DFT results

Q: What does r2SCAN+rVV10 give for SnV₂O₇ (Pa3̄)?
A: The volume is 16.7 Å³/atom.

Q: What does r2SCAN give for CaZr(BO₃)₂ (R3̄)?
A: The mean surface energy of the equilibrium shape is 0.80 J/m², the share of the equilibrium shape on its main form of face is 67 %, the flatness of the equilibrium shape is 1, the elongation of the equilibrium shape is 1, the sphericity of the equilibrium shape is 0.90 and the formation energy of a 5 nm particle is -3.092 eV per atom.

Task: estimate the HSE06 result for Ge₂TeSe (R3̄m).
Answer: calculated band gap 0.48 eV

Task: estimate the r2SCAN result for the (1-10) surface of Lu17Al6OsO36 (P1) (remark: may be polar).
Answer: surface energy 1.55 J/m2

Q: What does r2SCAN give for takedaite (Ca₃(BO₃)₂)?
A: The magnetic moment is 0.00 μB/atom.

Task: estimate the r2SCAN+rVV10 result for LaHg₂ (P6/mmm).
Answer: largest atomic moment 0.14 μB, magnetisation 0.04 T, size of the spin polarisation at Fermi level 25 % and lead of parallel spins over the best other order 8 meV per magnetic atom

Q: What does PBEsol give for WMo (Cmmm)?
A: The bulk modulus is 302 GPa.

Task: estimate the r2SCAN result for Sr₂₄MnIr₇O₄₈ (P1̄).
Answer: density 6.32 g/cm³, energy above competing phases 15 meV/atom and cohesive energy 5.23 eV/atom

Q: What does QSGW give for fluorite HfO₂?
A: The calculated band gap is 6.81 eV.
When HfO2 (phase not stated) is measured, the band gap is 6.0 eV.

Task: estimate the r2SCAN+U result for a neutral O vacancy in MgMnSi2O6 (C2/c).
Answer: change of the net moment by a vacancy 0.00 μB

Task: estimate the r2SCAN+U result for spinel Cu2GeO4 (I41/amd).
Answer: magnetic moment 0.00 μB/atom

Q: What does a search for hops corrected in HSE06 (with a learned potential, which alone relaxed some or all structures) give for BaSr₄Au₂O₈ (I4/mmm) (ion: Cu, by: interstitial, directions: 1)?
A: The migration barrier for interstitial Cu along the easiest path, by HSE06 is 1.195 eV.

Q: What does the study of a defect (r2SCAN, against HSE06's band edges) give for Na on Sr's site in Sr4Ti3O10 (I4/mmm)?
A: The dopant's formation energy in mid-gap is 0.28 eV.

Task: estimate the r2SCAN result for a (110)-oriented MgAg₃Al surface (P4/mmm) (remark: on (110), next to Ag and Mg).
Answer: barrier to splitting gaseous H2 in r2SCAN 0.812 eV and transition-state energy for splitting H2 in r2SCAN 0.81 eV

Task: estimate the HSE06 result for Ca₃PbSe₄ (Pmmm).
Answer: calculated least direct gap 2.57 eV

Task: estimate the HSE06 result for MnAs₂O₆ (P3̄1m).
Answer: magnetic moment 0.00 μB/atom

Task: estimate the r2SCAN result for Cu₇Ge (Fm3̄m).
Answer: volume 11.9 Å³/atom

Task: estimate the HSE06 result for MgZn3O4 (Cm) (remark: or more).
Answer: least vertical distance from the electrons' band to the next, near its edge, in HSE06 3 eV

Q: What does r2SCAN+rVV10 give for Ba2ZnAs2 (Ibam)?
A: The formation energy is -1.17 eV/atom.

Q: What does r2SCAN give for BaW2O6 (Cmcm)?
A: The shear modulus is 81 GPa and the Young's modulus is 211 GPa.

Task: estimate the HSE06+D3 result for Sc2TeO6 (P321).
Answer: calculated band gap 5.13 eV

Task: estimate the r2SCAN+rVV10, averaged at 300 K result for zinc-blende ZnS.
Answer: mean hole mass 0.74 mₑ
In experiments on ZnS (F-43m), the hole mass is 0.59 m_e (zincblende, 300 K).

Task: estimate the r2SCAN result for Ga₄TiO₈ (C2/m) (face: (1 1 3)).
Answer: share of the equilibrium shape on {113} 0.0 %

Q: What does r2SCAN give for a neutral C-site vacancy in Ti₃VC₄ (R3̄m)?
A: The change of the net moment by a vacancy is 0.00 μB.